First-principles data

r²SCAN gives tetragonal ordered ScMg0.5Zn0.5 (space group P4/mmm, no. 123) a DOS near EF (about ±0.2 eV) of 0.914 states/eV per atom, a free-carrier plasma energy averaged over all directions of 3.054 eV, a Drude plasma frequency for light polarized in the basal plane of 2.998 eV, a c-axis Drude plasma frequency of 3.164 eV, a ⟨ρλ⟩ (orientational average) of 16.46 10⁻¹⁶ Ω m² and an in-plane ρλ product of 16.65 10⁻¹⁶ Ω m².
HISS+SOC gives Zr2CO (space group R-3m) (-0.5% uniaxial strain along [0001]) a DOS near EF (about ±0.2 eV) of 0.212 states/eV per atom, an average electron speed at the Fermi level of 7.901 10⁵ m/s, a strain-induced change in total energy of 0.309 meV atom⁻¹ and a uniaxial stress (tension positive) of -1.572 GPa.